Computed values

According to r2SCAN+rVV10, a free-standing (010) film of 5 cation layers cut from antipolar orthorhombic (Pbca) HfO2 (indexed on a 10.0 × 5.2 × 5.0 Å cell, bare) (remark: not checked against measurements) has a ⟨q_Bader⟩ of cations in cation layer 1 (surface layer = 1, average of both faces) of 2.57 e, a ⟨q_Bader⟩ of cations in cation layer 2 (surface layer = 1, average of both faces) of 2.65 e and a ⟨q_Bader⟩ of cations in cation layer 3 (surface layer = 1, average of both faces) of 2.66 e.
According to r2SCAN+rVV10, a free-standing (101) film of 8 cation layers cut from polar orthorhombic (Pca21) ZrO2 (polar axis c, with 4 H2O taken up on each face per 37 Å² cell) (remark: not checked against measurements; it may have no barrier to the lower form; only metastable) has an average Bader charge on the cations of cation plane 1, counting from the surface with positive polarization charge of 2.71 e, an average Bader charge on the cations of cation plane 2, counting from the surface with positive polarization charge of 2.68 e, an average Bader charge on the cations of cation plane 3, counting from the surface with positive polarization charge of 2.68 e, an average Bader charge on the cations of cation plane 4, counting from the surface with positive polarization charge of 2.68 e, an average Bader charge on the cations of cation plane 5, counting from the surface with positive polarization charge of 2.69 e and an average Bader charge on the cations of cation plane 6, counting from the surface with positive polarization charge of 2.68 e.
At the r2SCAN+rVV10 level, a Pca2_1 Hf0.5Zr0.5O2 (001) slab in vacuum (6 cation layers) (polar axis: c, cation order: alternating Hf/Zr planes, substitution: 2 Cl for one O, substitutions per face: 1 per 26 Å² cell, face labels: by as-cut polarization) (remark: not checked against measurements; the film left that phase as it relaxed, and what it became depends on the search) shows an average Bader charge on the cations of cation plane 1, counting from the surface with positive polarization charge of 2.55 e, an average Bader charge on the cations of cation plane 2, counting from the surface with positive polarization charge of 2.66 e, an average Bader charge on the cations of cation plane 3, counting from the surface with positive polarization charge of 2.66 e, an average Bader charge on the cations of cation plane 4, counting from the surface with positive polarization charge of 2.66 e, an average Bader charge on the cations of cation plane 5, counting from the surface with positive polarization charge of 2.66 e and an average Bader charge on the cations of cation plane 6, counting from the surface with positive polarization charge of 2.56 e.